Calculated properties

At the r2SCAN+rVV10 level, KH(110) on a SnO2(100) substrate shows a work of interfacial separation of 0.995 J/m2, a d_min (film–substrate) of 1.73 Å and a potential step due to the interface dipole of -3.36 eV. At the r2SCAN+rVV10 level, CeO2(110) on a GeSe(001) substrate shows a work of interfacial separation of 0.701 J/m2, a d_min (film–substrate) of 1.74 Å and a potential step due to the interface dipole of -0.172 eV. At the r2SCAN+rVV10 level, Cu(111) on a CaPtF6(01-12) substrate, lattice match 2 (remark: this method failed a lab check: work of separation) shows a work of interfacial separation of 0.951 J/m2. According to r2SCAN+rVV10, R-3m Bi(01-15) on I4/mmm Bi2O2Se(101) has a d_min (film–substrate) of 3.10 Å and a potential step due to the interface dipole of 0.0818 eV. At the DFT (r2SCAN) level, KBiF4(101) (P4/mmm, tetragonal) shows an E_vac − E_VBM of 7.18 eV. At the r2SCAN+rVV10 level, rock-salt LaTe (Fm-3m) shows a DFT (r2SCAN+rVV10) work of adhesion to the magnesium (0001) surface of 0.73 J/m2, a γ_int with Mg(0001) (r²SCAN+rVV10) of 0.56 J/m2 and a wetting ratio Wad/2γ with Mg(0001) (r²SCAN+rVV10) of 0.514. At the DFT (r2SCAN) level, cubic perovskite BaMoO3 (Pm-3m, cubic) (species: O2) shows a negative of the reaction energy for O2 uptake of 6.70 eV per molecule and an O2 mass uptake (step 1) of 5.7 %. At the r2SCAN+rVV10 level, ScS(100) on a ZrGeTe4(010) substrate shows a d_min (film–substrate) of 2.79 Å and a potential step due to the interface dipole of -1.63 eV. At the DFT (r2SCAN) level, MoPt2-type VPt2 shows a calculated band gap Eg of 0.00 eV. According to DFT (r2SCAN), LaTi on amorphous Al2O3 (remark: a learned potential made the glass) has a work function Φ of the detached electrode of 2.75 eV and an ideal work of separation with unrelaxed surfaces of 3.12 J/m2. At the HSE06 with spin–orbit coupling level, the ZnxCd1−xSe (x = 0.1875)/InP interface (substrate: InP(110)) shows a VBM of Zn0.1875Cd0.8125Se relative to InP of -0.287 eV, a calculated bandgap of Zn0.1875Cd0.8125Se of 1.46 eV and a calculated bandgap of InP of 1.38 eV. According to r2SCAN+rVV10, Ca2AsI (R-3m) has a density ρ of 3.85 g/cm^3, a decomposition energy (negative if stable) of -42 meV per atom and an E_coh of 3.89 eV per atom. At the r2SCAN+rVV10 level, In(110) on a LaP(100) substrate (remark: this method failed a lab check: work of separation) shows a work of interfacial separation of 1.01 J/m2. According to r2SCAN+rVV10, Ag(110) on a ZnSnAs2(110) substrate has a d_min (film–substrate) of 2.56 Å and a potential step due to the interface dipole of -0.532 eV. At the r2SCAN+rVV10 level, I41/amd YSi2(001) on Pnma Sr2Sn(001) (remark: this method failed a lab check: work of separation) shows a work of interfacial separation of 1.26 J/m2. At the r2SCAN+rVV10 level, P-3m1 Ta2C(0001) on P-6m2 InSe(0001) shows a d_min (film–substrate) of 2.53 Å and a potential step due to the interface dipole of -0.0371 eV. According to r2SCAN+rVV10, Ag(111) on a BaAu2P4(111) substrate has a d_min (film–substrate) of 2.48 Å and a potential step due to the interface dipole of 0.455 eV. At the r2SCAN+rVV10 level, Zr3N (R-3c) shows a DFT (r2SCAN+rVV10) work of adhesion to the magnesium (0001) surface of 2.66 J/m2. According to r2SCAN+rVV10, Ta(110) on a CoSi2(111) substrate has a work of interfacial separation of 4.38 J/m2, a d_min (film–substrate) of 2.44 Å and a work function of Ta minus that of CoSi2 of -0.246 eV. According to r2SCAN+rVV10 with HSE06 band edges, the RbLaO2(10-11)/Pr2O2S(0001) heterointerface, lattice match 2 (remark: 4f levels left out) has a VBM of RbLaO2 relative to Pr2O2S of -0.674 eV and a CBM of RbLaO2 relative to Pr2O2S of 0.195 eV. At the r2SCAN+rVV10 level, Zn(0001) on a Rb2Se(111) substrate shows a d_min (film–substrate) of 2.72 Å and a potential step due to the interface dipole of 2.78 eV. At the r2SCAN+rVV10 level, ZrW2(111) on a Ge2Sb2Te5(0001) substrate (remark: this method failed a lab check: work of separation) shows a work of interfacial separation of 2.83 J/m2. According to r2SCAN+rVV10, P42/mnm Ti2N(210) on P63/mmc Mg(10-10) has a work of interfacial separation of 2.40 J/m2, a d_min (film–substrate) of 2.16 Å and a work function of Ti2N minus that of Mg of 0.476 eV. According to r2SCAN+rVV10 with HSE06 band edges, a film of TiN(100) on VFeSb(110), lattice match 2 (remark: this method failed a lab check: a barrier's change between two metals on one substrate) has an electron Schottky barrier of 0.690 eV and a hole Schottky barrier of 0.755 eV.